Compound	Symmetry	Case	Theory	Remark	Result
rhombohedral Bi$_6$O$_8$S	R$\bar{3}$	7.5 GPa	DFT-PBEsol	-	volumetric change -10.88 %
triclinic ZrTa$_3$Pt$_2$Ge$_4$	P$\bar{1}$	-	DFT (r2SCAN)	-	atomic volume 16.8 Å3/atom
trigonal MgZn$_5$Se$_2$Te$_4$	P3m1	under biaxial strain of -2.4% in the (0001) plane	hybrid DFT (HSE06)	-	computed E$_{gap}$ 1.57 eV
MoFe2Ni5	I4/mmm	-	SCAN+rVV10	doubtful: it includes the strain energy of another functional's geometry	ΔH$_f$ 0.05 eV per atom